First-principles data

r²SCAN predicts that CuRh2Ti3 [No. 65] has a volume of 14.6 Å³ per atom.
r²SCAN gives Sc2Ir2Ga [Immm] a volume of 17.7 Å³ per atom.
r²SCAN gives Ca2Ir3GaGe4 [P-4m2] a volume of 18.3 Å³ per atom.
r²SCAN predicts that SrGe2F11 [No. 46] has a volume of 16.3 Å³ per atom.
r²SCAN+rVV10 gives C15H12N4S [No. 2] a volume of 10.4 Å³ per atom.
r²SCAN gives Zn2Pt2Hf [No. 70] a volume of 16.4 Å³ per atom.
r²SCAN+rVV10 predicts that KCdInBr6 [P-31c] has a volume of 33.1 Å³ per atom.
r²SCAN+U gives Ni3Mn2W(PO4)6 [P1] a volume of 12.2 Å³ per atom.
r²SCAN+rVV10 predicts that CrV2Se2S4 [Pc] has a volume of 18.3 Å³ per atom.
r²SCAN predicts that In3ScF6 [No. 69] has a volume of 19.0 Å³ per atom.
r²SCAN predicts that Au4Zn3 [Im-3m] has a volume of 16.9 Å³ per atom.
r²SCAN predicts that Zr5HfP6 [No. 12] has a volume of 18.4 Å³ per atom.